DFT results

Task: estimate the r²SCAN result for an O atom (bonded to 1 In, 1 Ga and 1 Zn; 3.69 Å from the defect) at an O vacancy holding one H (charge +1; as H on metal; the missing O was bonded to 1 In, 1 Ga and 2 Zn; nearest metals Ga at 1.9 Å, Zn at 2.0 Å, In at 2.1 Å, Zn at 2.6 Å and Ga at 3.5 Å) in a-InGaZnO4 model prepared by cooling at 270 K/ps (remark: not checked against measurements; a learned potential made the glass; without the cell's charged background, about 0.2 eV higher per unit of positive charge; with the core hole its sign may differ).
Answer: initial-state chemical shift of the O 1s binding energy from its mean in the defect-free film -0.40 eV and initial-state O 1s core-level binding energy shift relative to the same atom in the defect-free structure 0.12 eV

Task: estimate the r²SCAN result for an O atom (bonded to 1 In and 3 Zn; 3.44 Å from the defect) at an O vacancy (charge +2; the missing O was bonded to 4 In; nearest metals In at 2.1 Å, In at 2.2 Å, In at 2.4 Å, In at 2.8 Å and Zn at 3.0 Å) in amorphous oxide of In and Zn in the atomic ratio 1:2 (remark: not checked against measurements; a learned potential made the glass; includes a lasting rearrangement of the glass; without the cell's charged background, about 0.2 eV higher per unit of positive charge; with the core hole its sign may differ).
Answer: initial-state chemical shift of the O 1s binding energy from its mean in the defect-free film -0.27 eV and initial-state O 1s core-level binding energy shift relative to the same atom in the defect-free structure 0.06 eV

Q: What does r²SCAN give for an O atom (bonded to 1 In and 3 Zn; 3.73 Å from the defect) at interstitial H (charge -1; as a hydroxyl; nearest metals Zn at 2.3 Å, Zn at 2.4 Å, In at 2.5 Å, In at 2.7 Å and In at 3.3 Å) in amorphous indium gallium zinc oxide with an atomic ratio of In:Ga:Zn = 2:1:2 (remark: not checked against measurements; a learned potential made the glass; metals trap two of the electrons, and in HSE06 such forms are almost never as stable as charge +1; includes a lasting rearrangement of the glass; without the cell's charged background, about 0.2 eV higher per unit of positive charge; with the core hole its sign may differ)?
A: The initial-state chemical shift of the O 1s binding energy from its mean in the defect-free film is 0.40 eV and the initial-state O 1s core-level binding energy shift relative to the same atom in the defect-free structure is -0.03 eV.

Task: estimate the r²SCAN result for an O atom (bonded to 3 In; 3.00 Å from the defect) at an O vacancy holding one H (charge +1; as H on metal; the missing O was bonded to 2 In and 1 Ga; nearest metals In at 1.9 Å, In at 2.1 Å, Ga at 2.6 Å, Ga at 3.1 Å and Ga at 3.3 Å) in amorphous oxide of In and Ga in the atomic ratio 2:1 (remark: not checked against measurements; a learned potential made the glass; without the cell's charged background, about 0.2 eV higher per unit of positive charge; with the core hole its sign may differ).
Answer: initial-state chemical shift of the O 1s binding energy from its mean in the defect-free film -0.47 eV and initial-state O 1s core-level binding energy shift relative to the same atom in the defect-free structure 0.13 eV

Task: estimate the r²SCAN result for an O atom (bonded to 1 In and 2 Ga; 2.94 Å from the defect) at interstitial H (charge -1; as H on metal; nearest metals In at 1.8 Å, Ga at 2.7 Å, In at 2.9 Å, Ga at 3.3 Å and Ga at 3.7 Å) in amorphous indium gallium zinc oxide with an atomic ratio of In:Ga:Zn = 2:2:1 (remark: not checked against measurements; a learned potential made the glass; usually not the lowest form at this charge; includes a lasting rearrangement of the glass; without the cell's charged background, about 0.2 eV higher per unit of positive charge; with the core hole its sign may differ).
Answer: initial-state chemical shift of the O 1s binding energy from its mean in the defect-free film 0.34 eV and initial-state O 1s core-level binding energy shift relative to the same atom in the defect-free structure 0.11 eV

Q: What does r²SCAN give for an O atom (bonded to 2 In and 1 Zn; to 3 In and 1 Zn without the defect; 2.20 Å from the defect) at interstitial H (charge -1; as a hydroxyl; nearest metals Zn at 2.4 Å, Zn at 2.5 Å, In at 2.7 Å, In at 2.7 Å and In at 3.5 Å) in amorphous oxide of In and Zn in the atomic ratio 5:1 (remark: not checked against measurements; a learned potential made the glass; it may ionize in a larger cell; metals trap two of the electrons, and in HSE06 such forms are almost never as stable as charge +1; includes a lasting rearrangement of the glass; without the cell's charged background, about 0.2 eV higher per unit of positive charge; with the core hole its sign may differ)?
A: The initial-state chemical shift of the O 1s binding energy from its mean in the defect-free film is -0.28 eV and the initial-state O 1s core-level binding energy shift relative to the same atom in the defect-free structure is -0.45 eV.

Task: estimate the r²SCAN result for an O atom (bonded to 3 In and 1 Zn; 3.09 Å from the defect) at an O vacancy holding one H (charge -1; as H on metal; the missing O was bonded to 2 In and 1 Zn; nearest metals Ga at 1.1 Å, Zn at 1.8 Å, Zn at 2.0 Å, In at 3.3 Å and Zn at 3.4 Å) in amorphous indium gallium zinc oxide with an atomic ratio of In:Ga:Zn = 3:1:1 (remark: not checked against measurements; a learned potential made the glass; it may ionize in a larger cell; metals trap two of the electrons, and in HSE06 such forms are almost never as stable as charge +1; without the cell's charged background, about 0.2 eV higher per unit of positive charge; with the core hole its sign may differ).
Answer: initial-state chemical shift of the O 1s binding energy from its mean in the defect-free film -0.06 eV and initial-state O 1s core-level binding energy shift relative to the same atom in the defect-free structure 0.16 eV

Q: What does r²SCAN give for an O atom (bonded to 2 In, 1 Ga and 1 Zn; 2.72 Å from the defect) at interstitial H (charge -1; as H on metal; nearest metals Ga at 1.6 Å, Zn at 2.6 Å, Zn at 2.9 Å, Zn at 3.0 Å and Zn at 3.0 Å) in amorphous indium gallium zinc oxide with an atomic ratio of In:Ga:Zn = 1:1:4 (remark: not checked against measurements; a learned potential made the glass; usually not the lowest form at this charge; without the cell's charged background, about 0.2 eV higher per unit of positive charge; with the core hole its sign may differ)?
A: The initial-state chemical shift of the O 1s binding energy from its mean in the defect-free film is 0.42 eV and the initial-state O 1s core-level binding energy shift relative to the same atom in the defect-free structure is -0.19 eV.

Task: estimate the r²SCAN result for an O atom (bonded to 1 In, 2 Ga and 1 Zn; 2.69 Å from the defect) at interstitial H (charge -1; as H on metal; nearest metals Zn at 1.6 Å, Ga at 1.8 Å, Ga at 2.7 Å, Ga at 3.4 Å and Ga at 3.4 Å) in amorphous indium gallium zinc oxide with an atomic ratio of In:Ga:Zn = 1:4:1 (remark: not checked against measurements; a learned potential made the glass; usually not the lowest form at this charge; without the cell's charged background, about 0.2 eV higher per unit of positive charge; with the core hole its sign may differ).
Answer: initial-state chemical shift of the O 1s binding energy from its mean in the defect-free film 0.33 eV and initial-state O 1s core-level binding energy shift relative to the same atom in the defect-free structure -0.20 eV

Task: estimate the r²SCAN result for an O atom (bonded to 2 In and 2 Ga; 3.34 Å from the defect) at interstitial H (charge +1; as a hydroxyl; nearest metals In at 2.7 Å, In at 2.7 Å, In at 2.8 Å, In at 3.2 Å and Ga at 3.4 Å) in amorphous indium gallium zinc oxide with an atomic ratio of In:Ga:Zn = 2:1:1 (remark: not checked against measurements; a learned potential made the glass; without the cell's charged background, about 0.2 eV higher per unit of positive charge; with the core hole its sign may differ).
Answer: initial-state chemical shift of the O 1s binding energy from its mean in the defect-free film 0.81 eV and initial-state O 1s core-level binding energy shift relative to the same atom in the defect-free structure 0.07 eV

Q: What does r²SCAN give for an O atom (bonded to 2 Ga and 1 Zn; 2.93 Å from the defect) at interstitial H (charge -1; as H on metal; nearest metals Zn at 1.7 Å, Zn at 1.8 Å, Zn at 1.9 Å, Ga at 3.1 Å and Ga at 3.5 Å) in amorphous oxide of Ga and Zn in the atomic ratio 2:1 (remark: not checked against measurements; a learned potential made the glass; usually not the lowest form at this charge; includes a lasting rearrangement of the glass; without the cell's charged background, about 0.2 eV higher per unit of positive charge; with the core hole its sign may differ)?
A: The initial-state chemical shift of the O 1s binding energy from its mean in the defect-free film is -0.43 eV and the initial-state O 1s core-level binding energy shift relative to the same atom in the defect-free structure is 0.05 eV.

Task: estimate the r²SCAN result for an O atom (bonded to 4 In; 3.51 Å from the defect) at an O vacancy holding one H (charge -1; as H on metal; the missing O was bonded to 2 In and 1 Ga; nearest metals In at 2.0 Å, In at 2.0 Å, In at 3.4 Å, In at 3.4 Å and In at 3.5 Å) in amorphous oxide of In and Ga in the atomic ratio 3:1 (remark: not checked against measurements; a learned potential made the glass; metals trap two of the electrons, and in HSE06 such forms are almost never as stable as charge +1; without the cell's charged background, about 0.2 eV higher per unit of positive charge; with the core hole its sign may differ).
Answer: initial-state chemical shift of the O 1s binding energy from its mean in the defect-free film 0.48 eV and initial-state O 1s core-level binding energy shift relative to the same atom in the defect-free structure 0.06 eV

Q: What does r²SCAN give for an O atom (bonded to 4 In; 2.87 Å from the defect) at interstitial H (charge -1; as H on metal; nearest metals Zn at 1.6 Å, Zn at 1.7 Å, Zn at 2.9 Å, In at 2.9 Å and Ga at 3.0 Å) in amorphous In-Ga-Zn oxide (In:Ga:Zn = 5:1:3) (remark: not checked against measurements; a learned potential made the glass; usually not the lowest form at this charge; without the cell's charged background, about 0.2 eV higher per unit of positive charge; with the core hole its sign may differ)?
A: The initial-state chemical shift of the O 1s binding energy from its mean in the defect-free film is 0.18 eV and the initial-state O 1s core-level binding energy shift relative to the same atom in the defect-free structure is 0.20 eV.

Q: What does r²SCAN give for an O atom (bonded to 2 In and 1 Ga; 3.42 Å from the defect) at interstitial H (charge +1; as a hydroxyl; nearest metals Zn at 2.4 Å, Zn at 2.6 Å, In at 2.7 Å, In at 2.9 Å and Zn at 3.0 Å) in amorphous In-Ga-Zn oxide (In:Ga:Zn = 5:1:6) (remark: not checked against measurements; a learned potential made the glass; without the cell's charged background, about 0.2 eV higher per unit of positive charge; with the core hole its sign may differ)?
A: The initial-state chemical shift of the O 1s binding energy from its mean in the defect-free film is -0.04 eV and the initial-state O 1s core-level binding energy shift relative to the same atom in the defect-free structure is 0.31 eV.

Q: What does r²SCAN give for an O atom (bonded to 1 In, 1 Ga and 2 Zn; 2.70 Å from the defect) at interstitial H (charge -1; as H on metal; nearest metals Zn at 1.7 Å, In at 1.9 Å, In at 2.8 Å, Zn at 3.0 Å and Zn at 3.2 Å) in amorphous In-Ga-Zn oxide (In:Ga:Zn = 3:1:2) (remark: not checked against measurements; a learned potential made the glass; usually not the lowest form at this charge; includes a lasting rearrangement of the glass; without the cell's charged background, about 0.2 eV higher per unit of positive charge; with the core hole its sign may differ)?
A: The initial-state chemical shift of the O 1s binding energy from its mean in the defect-free film is 0.38 eV and the initial-state O 1s core-level binding energy shift relative to the same atom in the defect-free structure is 0.07 eV.

Task: estimate the r²SCAN result for an O atom (bonded to 2 In and 2 Zn; 2.78 Å from the defect) at interstitial H (charge -1; as a hydroxyl; nearest metals Zn at 2.2 Å, In at 2.6 Å, Zn at 2.9 Å, In at 3.1 Å and In at 3.1 Å) in amorphous oxide of In and Zn in the atomic ratio 2:1 (remark: not checked against measurements; a learned potential made the glass; the structure isn't a minimum in HSE06; it may ionize in a larger cell; metals trap two of the electrons, and in HSE06 such forms are almost never as stable as charge +1; includes a lasting rearrangement of the glass; without the cell's charged background, about 0.2 eV higher per unit of positive charge; with the core hole its sign may differ).
Answer: initial-state chemical shift of the O 1s binding energy from its mean in the defect-free film -0.01 eV and initial-state O 1s core-level binding energy shift relative to the same atom in the defect-free structure 0.04 eV

Q: What does r²SCAN give for an O atom (bonded to 3 Ga; 3.15 Å from the defect) at interstitial H (charge +1; as a hydroxyl; nearest metals Ga at 2.3 Å, Ga at 2.6 Å, Ga at 2.6 Å, Ga at 2.7 Å and Ga at 2.9 Å) in amorphous In-Ga oxide (In:Ga = 1:5) (remark: not checked against measurements; a learned potential made the glass; without the cell's charged background, about 0.2 eV higher per unit of positive charge; with the core hole its sign may differ)?
A: The initial-state chemical shift of the O 1s binding energy from its mean in the defect-free film is 0.44 eV and the initial-state O 1s core-level binding energy shift relative to the same atom in the defect-free structure is 0.56 eV.

Q: What does r²SCAN give for an O atom (bonded to 3 Zn; 2.97 Å from the defect) at an O vacancy holding one H (charge -1; as H on metal; the missing O was bonded to 2 Ga and 2 Zn; nearest metals Ga at 1.3 Å, Zn at 1.8 Å, Zn at 2.0 Å, Zn at 3.1 Å and Ga at 3.6 Å) in amorphous In-Ga-Zn oxide (In:Ga:Zn = 1:3:6) (remark: not checked against measurements; a learned potential made the glass; metals trap two of the electrons, and in HSE06 such forms are almost never as stable as charge +1; includes a lasting rearrangement of the glass; without the cell's charged background, about 0.2 eV higher per unit of positive charge; with the core hole its sign may differ)?
A: The initial-state chemical shift of the O 1s binding energy from its mean in the defect-free film is -0.76 eV and the initial-state O 1s core-level binding energy shift relative to the same atom in the defect-free structure is -0.07 eV.

Q: What does r²SCAN give for an O atom (bonded to 1 In and 3 Zn; 2.82 Å from the defect) at an O vacancy (charge 0; the missing O was bonded to 1 In and 3 Zn; nearest metals Zn at 1.7 Å, In at 1.9 Å, Zn at 1.9 Å, Zn at 2.2 Å and Zn at 3.0 Å) in amorphous oxide of In and Zn in the atomic ratio 1:3 (remark: not checked against measurements; a learned potential made the glass; it may ionize in a larger cell; with the core hole its sign may differ)?
A: The initial-state chemical shift of the O 1s binding energy from its mean in the defect-free film is -0.53 eV and the initial-state O 1s core-level binding energy shift relative to the same atom in the defect-free structure is -0.29 eV.

Q: What does r²SCAN give for an O atom (bonded to 2 In, 1 Ga and 1 Zn; 3.61 Å from the defect) at an O vacancy (charge +2; the missing O was bonded to 1 In, 1 Ga and 2 Zn; nearest metals Zn at 2.3 Å, Zn at 2.3 Å, Ga at 2.9 Å, Ga at 3.2 Å and In at 3.7 Å) in amorphous indium gallium zinc oxide with an atomic ratio of In:Ga:Zn = 4:2:3 (remark: not checked against measurements; a learned potential made the glass; includes a lasting rearrangement of the glass; without the cell's charged background, about 0.2 eV higher per unit of positive charge; with the core hole its sign may differ)?
A: The initial-state chemical shift of the O 1s binding energy from its mean in the defect-free film is 0.51 eV and the initial-state O 1s core-level binding energy shift relative to the same atom in the defect-free structure is 0.04 eV.

Task: estimate the r²SCAN result for an O atom (bonded to 3 In; 2.49 Å from the defect) at interstitial H (charge -1; as H on metal; nearest metals In at 2.0 Å, In at 2.0 Å, In at 2.6 Å, In at 2.8 Å and In at 3.4 Å) in amorphous In2O3 (remark: not checked against measurements; a learned potential made the glass; usually not the lowest form at this charge; without the cell's charged background, about 0.2 eV higher per unit of positive charge; with the core hole its sign may differ).
Answer: initial-state chemical shift of the O 1s binding energy from its mean in the defect-free film -0.32 eV and initial-state O 1s core-level binding energy shift relative to the same atom in the defect-free structure -0.15 eV

Q: What does r²SCAN give for an O atom (bonded to 4 Zn; 3.09 Å from the defect) at an O vacancy holding one H (charge +1; as H on metal; the missing O was bonded to 2 In and 2 Zn; nearest metals In at 1.9 Å, Zn at 2.5 Å, In at 2.6 Å, Zn at 3.0 Å and Zn at 3.4 Å) in amorphous indium gallium zinc oxide with an atomic ratio of In:Ga:Zn = 1:1:2 (remark: not checked against measurements; a learned potential made the glass; without the cell's charged background, about 0.2 eV higher per unit of positive charge; with the core hole its sign may differ)?
A: The initial-state chemical shift of the O 1s binding energy from its mean in the defect-free film is 0.19 eV and the initial-state O 1s core-level binding energy shift relative to the same atom in the defect-free structure is 0.10 eV.

Task: estimate the r²SCAN result for an O atom (bonded to 1 In, 2 Ga and 1 Zn; 2.85 Å from the defect) at an O vacancy holding one H (charge -1; as H on metal; the missing O was bonded to 2 In and 1 Zn; nearest metals Zn at 1.8 Å, In at 2.1 Å, In at 2.3 Å, In at 3.3 Å and In at 3.4 Å) in amorphous indium gallium zinc oxide with an atomic ratio of In:Ga:Zn = 2:1:3 (remark: not checked against measurements; a learned potential made the glass; metals trap two of the electrons, and in HSE06 such forms are almost never as stable as charge +1; includes a lasting rearrangement of the glass; without the cell's charged background, about 0.2 eV higher per unit of positive charge; with the core hole its sign may differ).
Answer: initial-state chemical shift of the O 1s binding energy from its mean in the defect-free film 0.59 eV and initial-state O 1s core-level binding energy shift relative to the same atom in the defect-free structure 0.14 eV

Task: estimate the r²SCAN result for an O atom (bonded to 3 Ga; 3.59 Å from the defect) at an O vacancy (charge 0; the missing O was bonded to 2 Ga and 1 Zn; nearest metals Ga at 1.6 Å, Ga at 1.8 Å, Zn at 2.5 Å, Ga at 3.0 Å and Ga at 3.3 Å) in amorphous oxide of Ga and Zn in the atomic ratio 5:1 (remark: not checked against measurements; a learned potential made the glass; with the core hole its sign may differ).
Answer: initial-state chemical shift of the O 1s binding energy from its mean in the defect-free film 0.64 eV and initial-state O 1s core-level binding energy shift relative to the same atom in the defect-free structure -0.05 eV